Calculated properties

| Formula | Symmetry | System | Method | Remark | Formation energy [eV] |
|---|---|---|---|---|---|
| Cd3Hg4ZnTe8 | Pm | neutral Te vacancy (site 6 of 8), 32-atom cell, from the pure elements | DFT (r2SCAN) | - | 1.86 |
| Co5Ge | Cmmm | neutral Co vacancy (site 1 of 3), 36-atom cell, Co-rich | DFT (r2SCAN) | - | 0.77 |
| tetragonal Mn₃Pt₁₂Sn | P4/mmm | neutral Pt vacancy (site 3 of 5), 32-atom supercell, elemental reference states | DFT-PBEsol | - | 2.02 |
| HfAlC2 | P4/mmm | neutral Hf vacancy, 32-atom cell, from the pure elements | hybrid DFT (HSE06) | doubtful: it includes the strain energy of another functional's geometry | 9.50 |
| orthorhombic InGa₂AlAs₄ | Pmm2 | neutral Al on the In site, 32-atom supercell, elemental reference states | SevenNet-0+D3(BJ) (machine-learned potential) | - | -0.59 |
| cubic YPdAuIn | F4̄3m | neutral Y on the In site, 32-atom supercell, elemental reference states | r²SCAN+SOC | doubtful: it includes the strain energy of another functional's geometry | -0.34 |
| monoclinic SnZrNb₂S₈ | P2/m | neutral interstitial Nb, 24-atom supercell, elemental reference states | r²SCAN+D3(BJ) | - | -1.62 |
| CaPbTi2O6 | Amm2 | neutral Ti interstitial, 40-atom cell, from the pure elements | DFT-PBEsol | - | 1.93 |
| monoclinic SnGe₁₃C₂ | Cm | neutral Ge vacancy (site 10 of 13), 48-atom supercell, elemental reference states | DFT-PBEsol | - | -1.35 |
| tetragonal LaYCu₂O₂Te₂ | P4mm | neutral La vacancy, 32-atom supercell, elemental reference states | DFT-PBEsol | doubtful | 6.51 |
| monoclinic Zn₆S₅Te | C2 | neutral S vacancy (site 3 of 3), 36-atom supercell, elemental reference states | r²SCAN+D3(BJ)-ATM | - | 3.85 |
| tetragonal Sc₃RuPt₂ | P4/mmm | neutral Pt vacancy, 24-atom supercell, elemental reference states | DFT (LDA) | doubtful: it includes the strain energy of another functional's geometry | 2.83 |